DFT results

formula & symmetry & system & method & remark & result & lab value \\
\hline
B$_8$O$_3$S$_6$ (0001) surface & P321, no. 150 & - & r2SCAN+rVV10 & - & surface energy 0.11 J/m² & - \\
orthorhombic barium metasilicate & - & - & GW (G0W0@r2SCAN) & - & computed band gap 7.58 eV & - \\
CaLaMgTaO$_6$ & Pc, no. 7 & start: HSE06 & GW (G0W0@HSE06) & - & computed band gap 6.95 eV & - \\
NbAsS$_5$ & P$\bar{1}$, no. 2 & - & r2SCAN+rVV10 & - & volume 22.8 Å³ per atom & - \\
NaLi$_3$Hg$_2$O$_4$ & C222, no. 21 & - & r2SCAN & - & density 5.37 g/cm³; energy above competing phases 44 meV/atom; cohesive energy 3.18 eV/atom & - \\
Sr$_3$Lu$_2$Fe$_2$Nb$_2$As$_2$N$_6$S & I4/mmm, no. 139 & - & r2SCAN & - & lead of parallel spins over the best other order -337 meV per magnetic atom & - \\
MoSiO$_5$ & I4mm, no. 107 & - & r2SCAN+rVV10 & - & volume 14.5 Å³ per atom & - \\
AlSbSiO$_6$ & P312, no. 149 & - & r2SCAN+rVV10 & - & volume 9.1 Å³ per atom & - \\
SrTa2H7 & I41md & - & a learned potential, on a structure that the potential relaxed and DFT didn't & - & volume by a learned potential, on a structure that it relaxed and DFT didn't 8.89 Å³ per atom; formation energy by a learned potential, on a structure that it relaxed and DFT didn't -0.289 eV per atom; energy above rivals by a learned potential, on a structure that it relaxed and DFT didn't 35 meV per atom & - \\
hafnium titanate (HfTiO$_4$) & I4$_1$/a, no. 88 & - & r2SCAN & - & volume 10.6 Å³ per atom & - \\
Ti2Ge2O5 & P21 & - & r2SCAN+U & - & volume 12.7 Å³ per atom & - \\
SnV3O8 & P1 & - & r2SCAN+U & - & gain of a spin spiral over the lowest collinear order 0.0 meV per magnetic atom; share of a twist's cost that competing couplings take away 0.00 %; angle from collinear of the spiral's nearest spins that turn 0.00 °; twist of the spin spiral 0 ° per nm & - \\
MgNpRuO$_6$ & P$\bar{1}$, no. 2 & - & r2SCAN & the magnetic order is undecided & largest atomic moment 1.05 μB; magnetisation 0.00 T; size of the spin polarisation at Fermi level 0.00 % & - \\
beta-gold monoselenide & - & - & optB86b-vdW & - & formation energy -0.03 eV per atom & formation enthalpy = -1.9 kcal/mol (α, 298 K) \\
La2CoSn4 & Amm2 & wavelength: 633, thickness: 10 & r2SCAN & - & yellowness b* 4; chroma C* 4; share of sunlight that a flat surface absorbs 47 %; transmittance of daylight through a film 10 nm thick 25 %; width of the hyperbolic range of photon energy 0.00 eV; contrast of the reflectance between polarisations at 633 nm 5 points & - \\
YCoZn$_4$ & P$\bar{6}$m2, no. 187 & - & r2SCAN & - & bulk modulus 99 GPa & - \\
BaMg$_3$O$_4$ & P2$_1$/m, no. 11 & - & r2SCAN & - & computed band gap 2.32 eV & - \\
ZnAl2Se4 & P-42c & - & r2SCAN & - & bulk modulus 15 GPa & ZnAl2Se4 (defect chalcopyrite, I-4): bulk modulus = 43.7 GPa (second-order Birch-Murnaghan fit, high-pressure X-ray diffraction) \\
Be$_2$AlPN$_4$ & Pnma, no. 62 & - & r2SCAN & - & bulk modulus 212 GPa & - \\
SrCu$_2$O$_3$ & Cmmm, no. 65 & - & r2SCAN & - & density 5.51 g/cm³; cohesive energy 4.56 eV/atom & - \\
Ba$_3$Ca$_2$O$_5$ & R$\bar{3}$m, no. 166 & - & r2SCAN & - & computed least direct gap 2.32 eV & - \\
BaSrRe$_2$O$_6$ & Fm$\bar{3}$m, no. 225 & - & HSE06 & - & Young's modulus in HSE06 258 GPa; shear modulus in HSE06 100 GPa; bulk modulus 200 GPa & - \\
ScInHfS$_5$ & C2/c, no. 15 & - & r2SCAN+rVV10 & - & volume 22.8 Å³ per atom & - \\
Bi2ZnTiO6 & Cm & - & G0W0@r2SCAN (with r2SCAN's spin-orbit coupling added) & - & computed least direct gap by G0W0 with spin-orbit coupling 4.44 eV; computed excess of the least direct gap over the band gap by G0W0 with spin-orbit coupling 0.25 eV & - \\
NbVS$_4$ & Pmma, no. 51 & - & r2SCAN+rVV10 & - & barrier to sliding 2.02 meV/Å²; barrier to sliding, at the harder gap if there are two 2.02 meV/Å² & - \\
Pd$_2$AuGaO$_5$ & C2/m, no. 12 & - & r2SCAN & the magnetic order is undecided & net magnetic moment 0.00 μB per atom & - \\
Mn$_3$CoSb$_5$ & C222$_1$, no. 20 & - & r2SCAN+rVV10 & - & net magnetic moment 1.27 μB per atom & - \\
FeInO$_3$ & R3m, no. 160 & - & r2SCAN+U & - & net magnetic moment 0.00 μB per atom & - \\
Pb$_2$TiO$_5$ & Pc, no. 7 & - & r2SCAN+rVV10 & - & net magnetic moment 0.00 μB per atom & - \\
Al$_3$BiTe$_3$ & No. 20 & light: 520, lifetime: 1, gap: HSE06, bands: semilocal & AMSET (on r2SCAN's bands) & - & mobility of electrons in the cell 191.2 cm²/(V s); mobility of holes in the cell 105.1 cm²/(V s) & - \\
BeSiB2N4 & Pc & - & r2SCAN & - & bulk modulus 308 GPa & - \\
Co2Ni4Si3 & Pnma & substrate: Fe(110) & r2SCAN & - & strain at the best simple match to Fe(110) 18.2 %; smallest cell that fits Fe(110) within 2% 35 Å² & - \\